wurtzite aluminium nitride, Os at the Al position, charge -1, spin 1, about C3v symmetry, nucleus: N with 4 Al at 1.88 to 1.90 Å, 3.61 Å from the atom with the most spin, mean of 3 alike by r²SCAN on HSE06 geometries -> CQ(¹⁴N) -0.12 MHz, spin-up minus spin-down electron count in the atom's Voronoi cell 0.012 electrons
hydroxylated alpha-phase Al2O3 (0001) with 15.3 × 10¹⁴ bridging OH groups per cm², P atom (in a molecule with no bond to the surface; bonded to 3 O and C) of intact adsorbed BuPO3H2, surface coverage 0.73 nm⁻² by HSE06 ΔSCF on r²SCAN+rVV10 geometries (remark: its lab check passed, but had no case like this) -> P 2p3/2 core-level binding energy (CLBE, from the surface's pre-adsorption vacuum level, aligned to one measured peak) 137.66 eV
SiH2I adsorbed on a silicon-terminated Mo3Si(110) slab precovered with 17.0 oxygen atoms per nm², supercell area of 1.35 nm² by rev-vdW-DF2 (remark: the surface itself rearranges; the layer rearranges into a lower form than its reference; the layer has a lower arrangement that the search missed; the search may have missed a lower arrangement of the layer; may include a further rebuilding of the surface) -> minimum Si(ads)-Si(surf) bond distance 2.33 angstrom, d(Si–H) in the adsorbate 1.49 angstrom, d(Si–I) in the adsorbate 2.45 angstrom
HfZrO4 (Pc), Al on Hf's site next to C on O's site, polar orthorhombic phase, Hf and Zr in alternate (001) planes, charge 0, spin 1/2, on the O site with 2 Hf and 1 Zr at a mean 2.11 Å, about C1 symmetry, nucleus: Zr with 7 O at 2.03 to 2.78 Å and 1 C at 2.31 Å, 2.31 Å from the atom with the most spin by DFT-HSE06 -> quadrupolar coupling constant of ⁹¹Zr 24.0 MHz, asymmetry of the EFG tensor 0.27, spin-up minus spin-down electron count in the atom's Voronoi cell 0.001 electrons, net s-electron spin within the atom's projector augmented-wave sphere -0.003 electrons, d contribution to the site's PAW-sphere spin magnetisation -0.003 electrons, f-orbital spin population in the atom's PAW sphere 0.001 electrons